Simulation summary

Sr2Zn3Ga4Si [P-4m2, tetragonal], +1.6% (001) biaxial strain by r2SCAN meta-GGA => lattice constant a 4.389 Å, lattice constant c 10.64 Å, density 5.496 g/cm³, mean distance to the nearest neighbour 2.718 Å, shortest distance from Ga to its first shell of neighbours 2.522 Å, longest distance from Ga to its first shell of neighbours 2.604 Å
Sc3Hf2N4 [R-3m, rhombohedral] by r2SCAN meta-GGA => lattice constant a 3.198 Å, lattice constant c 39.38 Å, density 7.826 g/cm³, mean distance to the nearest neighbour 2.240 Å, shortest distance from Sc to its first shell of neighbours 2.223 Å, longest distance from Sc to its first shell of neighbours 2.262 Å
Mo [Fm-3m, cubic] by r2SCAN meta-GGA => lattice constant a 3.992 Å, density 10.02 g/cm³, mean distance to the nearest neighbour 2.823 Å; vs lab value: Mo (bcc, Im-3m): density 10.22 g/cm³ (293 K)
Sr2PtCoSi2 [P-4m2] by r2SCAN meta-GGA => lattice constant a 3.949 Å, lattice constant c 9.186 Å, density 5.626 g/cm³, mean distance to the nearest neighbour 2.633 Å, shortest distance from Sr to its first shell of neighbours 3.171 Å, longest distance from Sr to its first shell of neighbours 3.427 Å